SrTi4O9 (Pmmn, No. 59) by r2SCAN, without spin-orbit coupling, over all directions -> effective mass of electrons 3.49 m_e
chalcopyrite CuAlTe2 by HSE06 with spin-orbit coupling where it matters, over all directions -> effective mass of electrons 0.43 m_e
Sc3MoN4 (P2/c) by HSE06 with spin-orbit coupling where it matters, over all directions (remark: without spin-orbit coupling) -> effective mass of electrons 0.81 m_e
wurtzite-derived Zn3WN4 by r2SCAN, without spin-orbit coupling, over all directions -> effective mass of electrons 1.15 m_e
defect chalcopyrite CdIn2Se4 (I-4) by HSE06 with spin-orbit coupling where it matters, over all directions -> effective mass of electrons 0.16 m_e; vs experiment: CdIn2Se4 (phase not stated): electron mass = 0.15 m_e
CsBr3 (Pnma) by r2SCAN, without spin-orbit coupling, over all directions -> effective mass of electrons 13.74 m_e
ZnWN2 (P63/mmc, No. 194) by HSE06 with spin-orbit coupling where it matters, over all directions -> effective mass of electrons 0.46 m_e
chalcopyrite CdSiSb2 by HSE06 with spin-orbit coupling where it matters, over all directions -> effective mass of electrons 0.07 m_e
Ba7Mo4O19 (C2/m, No. 12) by DFT (r2SCAN) -> effective mass of electrons 1.99 m_e
CdGeO3 (C2/c, No. 15) by r2SCAN+rVV10, without spin-orbit coupling, over all directions -> effective mass of electrons 0.29 m_e
AlAsO4 (I-4, No. 82) by r2SCAN, without spin-orbit coupling, over all directions -> effective mass of electrons 0.57 m_e
Ba2VN3 (Cmce, No. 64) by HSE06 with spin-orbit coupling where it matters, over all directions -> effective mass of electrons 0.71 m_e